Simulation summary

| crystal | space group | functional | result |
|---|---|---|---|
| PtCoH6 | R-3 | r2SCAN+SOC | mean density of states in a window of roughly ±0.2 eV centred on EF 0.075 states/eV per atom; maximum local spin moment 1.029 μB; largest orbital moment magnitude on any atom 0.019 μB |
| Zn2RuNb | P4/mmm | r2SCAN meta-GGA | mean density of states in a window of roughly ±0.2 eV centred on EF 0.629 states/eV per atom; Fermi velocity averaged over the Fermi surface 5.271 10⁵ m/s; unscreened plasma energy averaged over polarisation directions 6.653 eV; ωp (basal plane) 7.394 eV; bare c-axis plasma frequency ωp,c 4.843 eV; orientationally averaged ρλ figure of merit 7.465 10⁻¹⁶ Ω m² |